r²SCAN run on Sc₄GaAlN₂(112̄0) (P6̄m2), 8.0 Å thick film finished: work function Φ = 2.75 eV
OFR2 run on TiCr₂ (Fd3̄m) finished: density of electronic states g(E) within roughly 0.4 eV on either side of the Fermi level = 0.641 states/eV per atom
HSE06 run on anticotunnite Li₂O(001), 5.8 Å thick film finished: specific surface energy = 0.54 J/m2
optPBE-vdW run on UOS (P4/nmm), P_{S}, 1-in-8 replacement (remark: doubtful) finished: density of electronic states g(E) within roughly 0.4 eV on either side of the Fermi level = 1.693 states/eV per atom, spin polarization ratio near the Fermi energy = 89.73 %
LDA run on VN(110) (I4₁md), 4.7 Å thick film (remark: doubtful: it includes the strain energy of another functional's geometry) finished: specific surface energy = 3.84 J/m2
SevenNet-0 (machine-learned potential) run on ZrSe (Cmcm) finished: ΔHf = -1.20 eV per atom
PBEsol run on Ca₂LaAgF₈ (I4/mmm), Ag_{Ca}⁰, 24 atoms per supercell finished: total spin magnetic moment of the cell = 1 μ_B, largest local spin magnetic moment μ_spin = 0.248 μ_B
LDA run on Ir₄Al (I4/m) finished: density of electronic states g(E) within roughly 0.2 eV on either side of the Fermi level = 0.756 states/eV per atom
HSE06 run on Ag5F3Br2 (C2/m), (100) surface, 15.4 Å film finished: ionization potential = 6.24 eV
HSE06 run on Pd5Ag2 (C2/c), (100) surface, 12.3 Å film finished: calculated bandgap energy = 0.00 eV
r²SCAN run on Ta₂VC₂Si (I4mm), Si_{Ta}⁰ (5-fold site), 30-atom simulation cell, with respect to the elemental phases finished: E_f = 3.68 eV
r²SCAN run on Pb3S2Se (Immm), (100) surface, 8.4 Å film finished: specific surface energy = 0.29 J/m2
PET-OMAD-S (machine-learned potential) run on Mg7CdGe4O16 (C2221), middle pair finished: pairwise interaction energy ΔE_int (positive = repulsive) = -0.145 eV
SG4 run on Y4SiSe3 (I4/mmm) finished: density of electronic states g(E) within roughly 0.2 eV on either side of the Fermi level = 0.351 states/eV per atom
r²SCAN run on SrMgZn(100) (P4/nmm), 9.0 Å thick film finished: work function Φ = 2.85 eV
PBEsol run on MgNi₃PdAg₄ (Imm2) finished: average volume per atom = 14.3 Å3/atom